Simulation summary

According to transition-state theory on HSE06-D3(BJ)//r²SCAN+rVV10, the etch step (*Si)(*SiH)2SiF + HF(g) → (*Si)(*SiH)SiF2 + *SiH2 (HF breaking the Si-Si chain bond) on Si(110), with one H on each top Si atom (1.25 nm² cell) (remark: r2SCAN+rVV10 missed its lab check on barriers) has a log10 of the rate of crossing the barrier in s⁻¹ (from the gas at 1 Torr, per free site, 25 °C) of -25.3, a log10 of the rate of crossing the barrier in s⁻¹ (from the gas at 1 Torr, per free site, 250 °C) of -13.2, a log10 of the rate of crossing the barrier in s⁻¹ (from the gas at 1 Torr, per free site, 600 °C) of -6.6, a log10 of the rate constant of crossing the barrier in s⁻¹ (from the adsorbed state, 25 °C) of -20.0 and a log10 of the rate constant of crossing the barrier in s⁻¹ (from the adsorbed state, 250 °C) of -6.3.